Task: estimate the SevenNet-l3i5 (machine-learned potential) result for CdCuSi in F-43m.
Answer: shear modulus (Hill average) 17.22 GPa, Young's modulus (Hill average) 47.85 GPa, elastic constant C11 93.43 GPa, elastic constant C12 61.47 GPa, elastic constant C44 18.10 GPa and Poisson's ratio (Hill average) 0.389

Q: What does GGA-PBEsol give for NaLiCdI4 (sodium lithium cadmium iodide) in P2/m?
A: The shear modulus (Hill average) is 8.83 GPa, the Young's modulus (Hill average) is 22.07 GPa, the highest zone-centre vibration of the computed cell is 231.1 cm⁻¹, the energy of mixing from Na2CdI4 and Li2CdI4 in the Cmmm structure is -0.941 meV/atom, the Poisson's ratio (Hill average) is 0.249 and the longitudinal speed of sound in a polycrystal is 2.373 km/s.

Task: estimate the MACE-MPA-0 (machine-learned potential) result for Ag2HgGeS2Se2 in C2.
Answer: shear modulus (Hill average) 12.06 GPa, Young's modulus (Hill average) 33.17 GPa, Poisson's ratio (Hill average) 0.375, longitudinal speed of sound in a polycrystal 3.238 km/s, transverse speed of sound in a polycrystal 1.448 km/s and elastic Debye temperature 164.9 K

Task: estimate the r²SCAN result for chalcopyrite CuAlTe2.
Answer: shear modulus (Hill average) 27.31 GPa, Young's modulus (Hill average) 71.00 GPa, elastic constant C11 84.30 GPa, elastic constant C12 47.90 GPa, elastic constant C13 47.27 GPa and elastic constant C33 79.73 GPa

Q: What does PET-OMat-S (machine-learned potential) give for CaIrP (calcium iridium phosphide) in P-6m2?
A: The shear modulus (Hill average) is 43.39 GPa, the Young's modulus (Hill average) is 114.2 GPa, the elastic constant C11 is 220.2 GPa, the elastic constant C12 is 126.6 GPa, the elastic constant C13 is 48.21 GPa and the elastic constant C33 is 120.7 GPa.

Q: What does PET-MAD-S 1.6 (machine-learned potential) give for Cs4H3Br in Pmmm?
A: The shear modulus (Hill average) is 5.68 GPa, the Young's modulus (Hill average) is 14.37 GPa, the Poisson's ratio (Hill average) is 0.265, the longitudinal speed of sound in a polycrystal is 2.303 km/s, the transverse speed of sound in a polycrystal is 1.302 km/s and the elastic Debye temperature is 128.2 K.

Q: What does SevenNet-0 (machine-learned potential) give for HfTi2SnC4 (hafnium titanium tin carbide) in P3m1?
A: The shear modulus (Hill average) is 38.43 GPa, the Young's modulus (Hill average) is 105.4 GPa, the elastic constant C11 is 228.0 GPa, the elastic constant C12 is 154.4 GPa, the elastic constant C13 is 109.7 GPa and the elastic constant C33 is 130.0 GPa.

Q: What does PET-OMat-S (machine-learned potential) give for intermetallic Ti4Ru3Ag in Pmmm?
A: The shear modulus (Hill average) is 56.01 GPa, the Young's modulus (Hill average) is 152.0 GPa, the Poisson's ratio (Hill average) is 0.357, the longitudinal speed of sound in a polycrystal is 5.536 km/s, the transverse speed of sound in a polycrystal is 2.612 km/s and the elastic Debye temperature is 353.0 K.

Q: What does GGA-PBEsol give for Cs2Rb2HFBr2 in P2/m?
A: The shear modulus (Hill average) is 6.66 GPa, the Young's modulus (Hill average) is 17.10 GPa, the highest zone-centre vibration of the computed cell is 580.9 cm⁻¹, the Poisson's ratio (Hill average) is 0.283, the longitudinal speed of sound in a polycrystal is 2.426 km/s and the transverse speed of sound in a polycrystal is 1.333 km/s.

Q: What does GGA-PBEsol give for CdGaSbTe in R3m?
A: The shear modulus (Hill average) is 21.31 GPa, the Young's modulus (Hill average) is 55.30 GPa, the elastic constant C11 is 75.47 GPa, the elastic constant C12 is 29.49 GPa, the elastic constant C13 is 27.60 GPa and the elastic constant C33 is 90.65 GPa.

Task: estimate the MACE-MPA-0 (machine-learned potential) result for Mg3Ni5PdSb3 (magnesium nickel palladium antimonide) in Imm2.
Answer: shear modulus (Hill average) 31.24 GPa, Young's modulus (Hill average) 85.48 GPa, highest zone-centre vibration of the computed cell 264.5 cm⁻¹, energy of mixing from MgPd2Sb and MgNi2Sb in the Fm-3m structure 7.863 meV/atom, Poisson's ratio (Hill average) 0.368 and longitudinal speed of sound in a polycrystal 4.449 km/s

Task: estimate the MACE-MPA-0 (machine-learned potential) result for Rb4IrO4 (rubidium iridium oxide) in C2/m.
Answer: shear modulus (Hill average) 13.57 GPa, Young's modulus (Hill average) 34.59 GPa, Poisson's ratio (Hill average) 0.274, longitudinal speed of sound in a polycrystal 2.996 km/s, transverse speed of sound in a polycrystal 1.671 km/s and elastic Debye temperature 195.6 K

Task: estimate the GGA-PBEsol result for ordered Ga0.25Al0.75As0.25P0.5Sb0.25 in Amm2.
Answer: shear modulus (Hill average) 39.33 GPa, Young's modulus (Hill average) 99.59 GPa, highest zone-centre vibration of the computed cell 412.1 cm⁻¹, energy of mixing from GaAl3As3Sb and GaAl3P3Sb in the Amm2 structure -2.499 meV/atom, Poisson's ratio (Hill average) 0.266 and Vickers hardness (empirical estimate) 5.939 GPa

Task: estimate the MACE-MPA-0 (machine-learned potential) result for Sr2HfZr2O8 (strontium hafnium zirconium oxide) in C2/m.
Answer: shear modulus (Hill average) 37.57 GPa, Young's modulus (Hill average) 100.0 GPa, highest zone-centre vibration of the computed cell 606.6 cm⁻¹, energy of mixing from Sr2Hf3O8 and Sr2Zr3O8 in the C2/m structure -0.762 meV/atom, Poisson's ratio (Hill average) 0.331 and longitudinal speed of sound in a polycrystal 5.253 km/s

Q: What does SevenNet-l3i5 (machine-learned potential) give for Mg3GaN (magnesium gallium nitride) in Pm-3m?
A: The shear modulus (Hill average) is 45.78 GPa, the Young's modulus (Hill average) is 117.2 GPa, the elastic constant C11 is 158.0 GPa, the elastic constant C12 is 53.94 GPa, the elastic constant C44 is 42.03 GPa and the Poisson's ratio (Hill average) is 0.280.

Task: estimate the SevenNet-l3i5 (machine-learned potential) result for GaAsS3Se in P1.
Answer: shear modulus (Hill average) 8.71 GPa, Young's modulus (Hill average) 21.06 GPa, Poisson's ratio (Hill average) 0.210, longitudinal speed of sound in a polycrystal 2.664 km/s, transverse speed of sound in a polycrystal 1.615 km/s and elastic Debye temperature 178.2 K